Computed values

crystal & case & theory & remark & k_ion (Maxwellian electrons, kBT = 2 eV) [m³/s] & k_ion (Maxwellian electrons, kBT = 3 eV) [m³/s] & k_ion (Maxwellian electrons, kBT = 5 eV) [m³/s] & k_ion (Maxwellian electrons, kBT = 10 eV) [m³/s] \\
\hline
gaseous BMe2(OAc) & name: (acetato)dimethylborane & binary-encounter-Bethe (BEB) theory on G0W0 levels//ωB97X-D3(BJ) & not checked against measurements & 1.9e-16 & 2e-15 & 1.6e-14 & 9.6e-14 \\